Simulation summary

We ran PBEsol on HSE06 geometries on a vacancy of C next to a vacancy of C in 4H-SiC (P63mc) (4H polytype, charge -1, spin 1/2, on the quasi-cubic site of C and the quasi-cubic site of C, about C1 symmetry, nucleus: C with 4 Si at 1.88 Å, 1.88 Å from the atom with the most spin) and found that its carbon-13 contact hyperfine coupling is 14.8 MHz, its dipolar part of the ¹³C hyperfine interaction, (A∥ − A_iso)/2 is 2.81 MHz and its spin density integrated over the atom's Voronoi cell is 0.032 electrons.
We ran PBEsol on HSE06 geometries on the N-H pair (N_C–Hᵢ) in cubic diamond (C) (charge +1, spin 1/2, about C3v symmetry, nucleus: C with 4 C at 1.52 to 1.55 Å, 2.27 Å from the atom with the most spin, mean of 3 alike) and found that its carbon-13 contact hyperfine coupling is 22.2 MHz, its dipolar part of the ¹³C hyperfine interaction, (A∥ − A_iso)/2 is 4.65 MHz and its spin density integrated over the atom's Voronoi cell is 0.036 electrons.